crystal & space group & theory & result \\
\hline
Br6 I2 Rb3 U1 & C2/m, No. 12 & r2SCAN+U & effective density of valence states at 300 K 3.4e+20 per cm³; distance to the next valence band of its spin 0.01 eV; distance to the valence top of the other spin 0.01 eV \\
YbYGe2O7 & C2 & r2SCAN meta-GGA & effective density of valence states at 300 K 1.9e+21 per cm³; distance to the next valence band of its spin 0.00 eV; distance to the valence top of the other spin 0.48 eV \\
PaV3O6 & R3 & r2SCAN+U & effective density of valence states at 300 K 4.3e+20 per cm³; distance to the next valence band of its spin 0.00 eV; distance to the valence top of the other spin 0.05 eV \\
C24H26Cd2N4O10 & P-1, No. 2 & r2SCAN+rVV10 & effective density of valence states at 300 K 1.6e+21 per cm³; distance to the next valence band 0.06 eV \\
Ce1 La1 Na2 O12 Ti4 & C2, No. 5 & r2SCAN+U & effective density of valence states at 300 K 8.5e+20 per cm³; distance to the next valence band of its spin 1.79 eV; distance to the valence top of the other spin 1.88 eV \\
Bi1 Br6 Cs1 Cu1 & P1, No. 1 & r2SCAN+rVV10 & effective density of valence states at 300 K 2e+20 per cm³; distance to the next valence band of its spin 0.11 eV; distance to the valence top of the other spin 0.02 eV \\
Mn1 Ni1 O6 Te1 & P4_2nm, No. 102 & r2SCAN+U & effective density of valence states at 300 K 2.2e+20 per cm³; distance to the next valence band of its spin 0.00 eV; distance to the valence top of the other spin 0.15 eV \\
SrM & P6_3/mmc, No. 194 & r2SCAN+U & effective density of valence states at 300 K 1.7e+20 per cm³; distance to the next valence band of its spin 0.00 eV; distance to the valence top of the other spin 0.30 eV \\
Cr1 Ge1 Ir1 O6 & P4_2nm, No. 102 & r2SCAN+U & effective density of valence states at 300 K 1.9e+20 per cm³; distance to the next valence band of its spin 0.00 eV; distance to the valence top of the other spin 0.06 eV \\
Fe3 Ge2 O8 & P2_1/c, No. 14 & r2SCAN+U & effective density of valence states at 300 K 1.4e+21 per cm³; distance to the next valence band of its spin 0.00 eV; distance to the valence top of the other spin 1.06 eV \\
dipotassium barium hexanitrocuprate(II) & Fmmm, No. 69 & r2SCAN meta-GGA & effective density of valence states at 300 K 6.2e+20 per cm³; distance to the next valence band of its spin 1.09 eV; distance to the valence top of the other spin 0.27 eV \\
Mg6CrO8 & Fm-3m & r2SCAN+U & effective density of valence states at 300 K 7.9e+20 per cm³; distance to the next valence band of its spin 0.00 eV; distance to the valence top of the other spin 0.77 eV \\
Cr2 Mn1 Rb2 Se6 & C2/m, No. 12 & r2SCAN+rVV10 & effective density of valence states at 300 K 8.8e+19 per cm³; distance to the next valence band of its spin 0.00 eV; distance to the valence top of the other spin 0.14 eV \\
Cl5 Cu1 K3 & Ibam, No. 72 & r2SCAN+rVV10 & effective density of valence states at 300 K 2.2e+20 per cm³; distance to the next valence band of its spin 0.00 eV; distance to the valence top of the other spin 0.15 eV \\
Cl6 Cs1 Cu1 V1 & C2, No. 5 & r2SCAN+U+rVV10 & effective density of valence states at 300 K 7.9e+20 per cm³; distance to the next valence band of its spin 0.02 eV; distance to the valence top of the other spin 0.32 eV \\
Cs2CoTeO6 & C2/m & r2SCAN+U & effective density of valence states at 300 K 3.2e+20 per cm³; distance to the next valence band of its spin 0.33 eV; distance to the valence top of the other spin 0.05 eV \\